Calculated properties

a-Zn-Ge-Ga-Al-O (cation ratio Zn:Ge:Ga:Al = 52:30:12:6) | r2SCAN+rVV10 (remark: a learned potential made the glass) | density: 4.953 g/cm³ | Young's modulus: 87.4 GPa | mean coordination of the cations: 4.40 | mean bond length: 1.906 Å | formation energy: -1.80 eV/atom
a-Ti-Nb-O (cation ratio Ti:Nb = 85:15) | r2SCAN with HSE06's shift (remark: a learned potential made the glass) | calculated Tauc gap: 3.98 eV | refractive index at 633 nm: 2.413
a-Zr-La-Nb-O (cation ratio Zr:La:Nb = 54:30:16) | r2SCAN with HSE06's shift (remark: a learned potential made the glass) | calculated Tauc gap: 4.63 eV | refractive index at 633 nm: 2.132
a-Se-Ge-Sb (43 at.% Ge and 7 at.% Sb, balance Se) | r2SCAN+rVV10 (remark: a learned potential made the glass) | density: 4.823 g/cm³ | Young's modulus: 27.5 GPa | mean coordination: 2.98 | mean bond length: 2.514 Å | formation energy: -0.118 eV/atom
a-Zn-Ge-W-O (cation ratio Zn:Ge:W = 50:30:20) | r²SCAN (remark: a learned potential made the glass) | static dielectric constant: 11.3
a-Al-Si-O (cation ratio Al:Si = 50:50) | r2SCAN with HSE06's shift (remark: a learned potential made the glass) | calculated Tauc gap: 6.29 eV | refractive index at 633 nm: 1.552
a-Se-S-Ga-Si (28 at.% S, 25 at.% Ga and 11 at.% Si, balance Se) | r2SCAN+rVV10 (remark: a learned potential made the glass) | density: 3.678 g/cm³ | Young's modulus: 27.2 GPa | mean coordination: 2.96 | mean bond length: 2.327 Å | formation energy: -0.552 eV/atom
a-AsTe3Se6 | r2SCAN+rVV10 (remark: a learned potential made the glass) | density: 4.839 g/cm³ | Young's modulus: 15.5 GPa | mean coordination: 2.20 | mean bond length: 2.532 Å | formation energy: 0.0752 eV/atom
a-AsSe4 | r²SCAN (remark: a learned potential made the glass) | static dielectric constant: 9.56
amorphous Si50Se50 | r2SCAN+rVV10 (remark: a learned potential made the glass) | density: 3.229 g/cm³ | Young's modulus: 32.5 GPa | mean coordination: 3.01 | mean bond length: 2.321 Å | formation energy: -0.230 eV/atom
a-Al18.9Si18.9O54.8N7.5 | r2SCAN+rVV10 (remark: a learned potential made the glass) | density: 2.812 g/cm³ | Young's modulus: 122 GPa | mean coordination of the cations: 4.19 | mean bond length: 1.731 Å | formation energy: -2.79 eV/atom
a-Zn-Ge-In-O (cation ratio Zn:Ge:In = 74:20:6) | r2SCAN+rVV10 (remark: a learned potential made the glass) | density: 5.328 g/cm³ | Young's modulus: 85.9 GPa | mean coordination of the cations: 4.26 | mean bond length: 1.953 Å | formation energy: -1.63 eV/atom
a-Hf-Al-O (cation ratio Hf:Al = 57:43) | r2SCAN+rVV10 (remark: a learned potential made the glass) | density: 7.380 g/cm³ | Young's modulus: 155 GPa | mean coordination of the cations: 5.75 | mean bond length: 2.003 Å | formation energy: -3.53 eV/atom
a-Al-K-B-Si-O (cation ratio Al:K:B:Si = 54:30:8:8) | r2SCAN with HSE06's shift (remark: a learned potential made the glass) | calculated Tauc gap: 5.16 eV | refractive index at 633 nm: 1.526
a-Ti-Ta-Zr-O (cation ratio Ti:Ta:Zr = 50:30:20) | r²SCAN (remark: a learned potential made the glass) | static dielectric constant: 24.7
amorphous Si40C35H25 at 2.085 g/cm³ | r2SCAN with HSE06's shift (remark: a learned potential made the glass; this method failed a lab check: refractive index) | refractive index at 633 nm: 2.345
a-Se-Sb-Te-Ge (29 at.% Sb, 15 at.% Te and 11 at.% Ge, balance Se) | r2SCAN with HSE06's shift (remark: a learned potential made the glass; this method failed a lab check: Tauc gap, between like materials) | calculated Tauc gap: 1.17 eV
a-S-As-Si (27 at.% As and 18 at.% Si, balance S) | a learned potential | density: 2.386 g/cm³ | number density: 33.49 atoms/nm³ | mean coordination: 2.64
a-Sb-S-Se-As (17 at.% S, 16 at.% Se and 12 at.% As, balance Sb) | r2SCAN with HSE06's shift (remark: a learned potential made the glass; this method failed a lab check: Tauc gap, between like materials) | calculated Tauc gap: 0.457 eV
a-Si-Al-O (cation ratio Si:Al = 83:17) | r2SCAN with HSE06's shift (remark: a learned potential made the glass) | calculated Tauc gap: 7.11 eV | refractive index at 633 nm: 1.484
a-(Zn0.71Mg0.29)O | r2SCAN+rVV10 (remark: a learned potential made the glass) | density: 4.749 g/cm³ | Young's modulus: 91.3 GPa | mean coordination of the cations: 4.12 | mean bond length: 1.983 Å | formation energy: -1.88 eV/atom
a-Se-Ge-Sb (16 at.% Ge and 9 at.% Sb, balance Se) | r2SCAN+rVV10 (remark: a learned potential made the glass) | density: 4.421 g/cm³ | Young's modulus: 14.1 GPa | mean coordination: 2.43 | mean bond length: 2.435 Å | formation energy: -0.113 eV/atom
a-Al-B-Zr-O (cation ratio Al:B:Zr = 59:34:7) | r2SCAN+rVV10 (remark: a learned potential made the glass) | density: 3.053 g/cm³ | Young's modulus: 125 GPa | mean coordination of the cations: 4.30 | mean bond length: 1.742 Å | formation energy: -3.01 eV/atom
a-Ge-Te-Se-Si (27 at.% Te, 24 at.% Se and 6 at.% Si, balance Ge) | r2SCAN+rVV10 (remark: a learned potential made the glass) | density: 4.942 g/cm³ | Young's modulus: 27.3 GPa | mean coordination: 2.99 | mean bond length: 2.569 Å | formation energy: -0.0390 eV/atom
a-Si24.4Y10.2Al3O49.9N12.5 | r2SCAN with HSE06's shift (remark: a learned potential made the glass) | calculated Tauc gap: 5.34 eV | refractive index at 633 nm: 1.760
a-S-Se-Ge (36 at.% Se and 14 at.% Ge, balance S) | r2SCAN+rVV10 (remark: a learned potential made the glass) | density: 3.175 g/cm³ | Young's modulus: 12.4 GPa | mean coordination: 2.28 | mean bond length: 2.244 Å | formation energy: -0.0458 eV/atom
a-S-As-Ge-Si (27 at.% As, 18 at.% Ge and 14 at.% Si, balance S) | a learned potential | density: 3.036 g/cm³ | number density: 36.29 atoms/nm³ | mean coordination: 2.888
a-Sb-Se-As-Sn (30 at.% Se, 20 at.% As and 15 at.% Sn, balance Sb) | r2SCAN+rVV10 (remark: a learned potential made the glass) | density: 5.646 g/cm³ | Young's modulus: 28.7 GPa | mean coordination: 2.99 | mean bond length: 2.729 Å | formation energy: -0.0763 eV/atom
a-Al-Si-Mg-O (cation ratio Al:Si:Mg = 40.5:33.5:26) | HSE (remark: a learned potential made the glass) | calculated gap with tail states: 5.24 eV
a-Si-B-P-O (cation ratio Si:B:P = 54:36:10) | r²SCAN (remark: a learned potential made the glass) | static dielectric constant: 3.71
amorphous Zr59Nb23Ta18 oxide | r2SCAN+rVV10 (remark: a learned potential made the glass) | density: 5.693 g/cm³ | Young's modulus: 116 GPa | mean coordination of the cations: 6.17 | mean bond length: 2.072 Å | formation energy: -3.34 eV/atom
a-S-Se-Ge-Sb (26 at.% Se, 23 at.% Ge and 21 at.% Sb, balance S) | r²SCAN (remark: a learned potential made the glass) | static dielectric constant: 15.7